Computed values

- AlB2-type ThAl2: r2SCAN unscreened free-carrier plasma energy ħω_p 2.27 eV, minimum unscreened plasma energy over polarizations 2.03 eV, lowest bulk plasmon energy 13.90 eV, −ε1/ε2 at 633 nm 0.16, solar absorptance of an opaque sample 39 %, daylight transmittance of a 10 nm film 20 %
- PtAuZn2 in Pmmm: r2SCAN unscreened free-carrier plasma energy ħω_p 7.68 eV, minimum unscreened plasma energy over polarizations 6.53 eV, lowest bulk plasmon energy 15.22 eV, −ε1/ε2 at 633 nm 0.99, solar absorptance of an opaque sample 28 %, daylight transmittance of a 10 nm film 40 %
- SrGaSn3 in C2/m: r2SCAN unscreened free-carrier plasma energy ħω_p 4.74 eV, minimum unscreened plasma energy over polarizations 2.34 eV, lowest bulk plasmon energy 12.35 eV, −ε1/ε2 at 633 nm 0.32, solar absorptance of an opaque sample 33 %, daylight transmittance of a 10 nm film 19 %
- Ti3Ga2Al in C2/c: r2SCAN unscreened free-carrier plasma energy ħω_p 2.27 eV, minimum unscreened plasma energy over polarizations 1.97 eV, lowest bulk plasmon energy 16.72 eV, solar absorptance of an opaque sample 45 %, daylight transmittance of a 10 nm film 21 %, hyperbolic window width 0.00 eV
- TiCo4Al3 in I4/mmm: r2SCAN unscreened free-carrier plasma energy ħω_p 3.90 eV, minimum unscreened plasma energy over polarizations 0.78 eV, lowest bulk plasmon energy 18.29 eV, solar absorptance of an opaque sample 50 %, daylight transmittance of a 10 nm film 25 %, hyperbolic window width 0.57 eV
- Ca3La3Ni4 in Amm2: r2SCAN unscreened free-carrier plasma energy ħω_p 2.09 eV, minimum unscreened plasma energy over polarizations 1.89 eV, lowest bulk plasmon energy 10.60 eV, −ε1/ε2 at 633 nm 0.24, solar absorptance of an opaque sample 40 %, daylight transmittance of a 10 nm film 25 %
- Y5Au2Bi in I4/mcm: r2SCAN unscreened free-carrier plasma energy ħω_p 2.07 eV, minimum unscreened plasma energy over polarizations 1.89 eV, lowest bulk plasmon energy 13.04 eV, −ε1/ε2 at 633 nm 0.17, solar absorptance of an opaque sample 48 %, daylight transmittance of a 10 nm film 41 %
- ScNb4C4 in I4/m: r2SCAN unscreened free-carrier plasma energy ħω_p 3.95 eV, minimum unscreened plasma energy over polarizations 2.99 eV, lowest bulk plasmon energy 9.57 eV, solar absorptance of an opaque sample 44 %, daylight transmittance of a 10 nm film 22 %, hyperbolic window width 0.00 eV
- Sr9Sb3N2 in P-3m1: r²SCAN+rVV10 unscreened free-carrier plasma energy ħω_p 2.14 eV, lowest bulk plasmon energy 10.05 eV, solar absorptance of an opaque sample 72 %, daylight transmittance of a 10 nm film 74 %, hyperbolic window width 0.00 eV, average interband contribution to Im(ε) in the 800–2500 nm range 6.9
- PdCuAu14 in P4/mmm: r2SCAN unscreened free-carrier plasma energy ħω_p 7.35 eV, −ε1/ε2 at 633 nm 1.3, solar absorptance of an opaque sample 24 %, daylight transmittance of a 10 nm film 44 %, hyperbolic window width 0.00 eV, average interband contribution to Im(ε) in the 800–2500 nm range 7.2
- GaSnS3 in P21: r²SCAN+rVV10 unscreened free-carrier plasma energy ħω_p 1.93 eV, minimum unscreened plasma energy over polarizations 0.67 eV, lowest bulk plasmon energy 0.89 eV, interband threshold energy Eib 2.07 eV, transparency window width above the plasmon energy 1.18 eV, solar absorptance of an opaque sample 72 %
- Ba6S5F in C2/m: r²SCAN+rVV10 unscreened free-carrier plasma energy ħω_p 2.43 eV, minimum unscreened plasma energy over polarizations 2.31 eV, lowest bulk plasmon energy 1.22 eV, interband threshold energy Eib 3.37 eV, transparency window width above the plasmon energy 2.15 eV, solar absorptance of an opaque sample 76 %